First-principles data

We ran HSE03 on GaBP2 (R3m) (+3% uniaxial strain along [1-100], other dimensions held) and found that its calculated energy gap is 0.94 eV. We ran MS-B86bl on L21 GaNi2Ta and found that its calculated energy gap is 0.00 eV. When half-Heusler CoTiAs (F-43m) is calculated with WC, the calculated energy gap is 1.34 eV. We ran HSEsol on Ni4AuPdRh2Ge4 (I4mm) and found that its calculated energy gap is 0.00 eV. When GaBiO3 (Cm) (at 6 GPa) is calculated with HSE06, the calculated energy gap is 3.16 eV. We ran HSE06 on InAl2P3 (P6_322) (-3.6% biaxial strain in the (10-10) plane, other dimensions held) and found that its calculated energy gap is 0.00 eV. When NiRhIrZr (Pmmm) is calculated with r2SCAN, the calculated energy gap is 0.00 eV. In the lab, unstrained WO3 (phase not stated) shows a band gap of 2.6 eV (direct). When tetragonal WO3 (P4/ncc) (+2% biaxial strain in the (001) plane, other dimensions held) is calculated with HSE06, the calculated energy gap is 1.70 eV.